Simulation summary

According to r2SCAN, an In atom (bonded to 5 O and 1 H; to 5 O without the defect; 2.05 Å from the defect) at interstitial H (charge -1; as H on metal; nearest metals Zn at 1.7 Å, In at 2.1 Å, Zn at 2.3 Å, Ga at 2.6 Å and In at 3.2 Å) in amorphous In-Ga-Zn-O (In:Ga:Zn = 1:1:2) (remark: not checked against measurements; a learned potential made the glass; usually not the lowest form at this charge; without the cell's charged background, about 0.2 eV higher per unit of positive charge; with the core hole its sign may differ) has an In 1s binding energy shift without final-state effects, relative to the In average in the defect-free film of -0.14 eV and a defect-induced initial-state shift in the In 1s binding energy of the same atom of -0.28 eV.
According to CCSD(T)//ωB97X-D3(BJ), the gas-phase dissociative electron attachment e⁻ + MoO2ClBr → MoOClBr⁻ + O (remark: not checked against measurements; some of this molecule's thresholds have a large triples correction) has a thermochemical onset at 0 K of 3.96 eV.
At the r²SCAN + spin-orbit coupling + Boltzmann transport level, β-MoB (remark: the same calculation in r2SCAN missed its lab check) shows an a-axis phonon-limited resistivity at 295 K of 16.2 μΩ-cm, an electrical resistivity due to phonon scattering at 295 K, current along b of 12.5 μΩ-cm, an electrical resistivity due to phonon scattering at 295 K, current along c of 10.6 μΩ-cm and an orientationally averaged phonon-limited resistivity at 295 K of 12.7 μΩ-cm.
At the rev-vdW-DF2 level, atomic F on O-precovered Mo(110) (10.7 O/nm²) (simulation cell of 1.12 nm² in the surface plane) (remark: the layer has a lower arrangement that the search missed) shows a sum of net atomic Bader charges over the adsorbate of -0.66 e, a change in surface work function after adsorption of 0.08 eV and a highest adsorbate normal-mode frequency (harmonic approximation) of 403 cm-1.